Crystal & Symmetry & Case & Method & Surface energy γ [J/m^2] \\
\hline
Al$_{3}$Pd$_{2}$U & No. 191 & (21$\bar{3}$0) face & DFT (r2SCAN) & 1.66 \\
Al$_{2}$SiTe & No. 33 & (100) face & DFT (r2SCAN) & 0.65 \\
Sn$_{2}$AgSb$_{3}$ & No. 9 & (11$\bar{1}$) face & DFT (r2SCAN) & 0.43 \\
ordered PbBr$_{0.5}$Cl$_{1.5}$ & No. 12 & (10$\bar{1}$) face & r²SCAN+rVV10 & 0.11 \\
monoclinic iron(III) niobate & No. 13 & (111) face & DFT (r2SCAN) & 0.94 \\
Au$_{2}$Ca & No. 74 & (031) face & DFT (r2SCAN) & 0.86 \\
Ir$_{2}$Mn & No. 8 & (10$\bar{1}$) face & DFT (r2SCAN) & 2.45 \\
PdLaAs & No. 194 & (10$\bar{1}$2) face & DFT (r2SCAN) & 0.99 \\